Crystal	Case	Theory	Remark	O K-edge onset energy (σ = 0.25 Mb) [eV]	E_centroid (O K-edge XAS, 528–548 eV) [eV]	1st peak energy in O K-XANES (of 3 peaks) [eV]	E_peak (O K-edge XAS, 2nd of 3 peaks) [eV]	E_peak (O K-edge absorption, peak 3 of 3) [eV]
a-In–Ga–Zn–O with cation ratio In:Ga:Zn = 1:1:4	O atom (neighbours Ga at 1.86 Å (which has 4 O), Zn at 2.07 Å (5 O), Zn at 2.09 Å (4 O), In at 2.25 Å (5 O)), defect-free, quenched sample 5, 1 eV broadening, energy scale calibrated to ZnO's measured peak	LAK with a full core hole on r²SCAN geometries	such values missed their lab check; a learned potential made the glass	532.01	538.66	533.6	542.1	547.2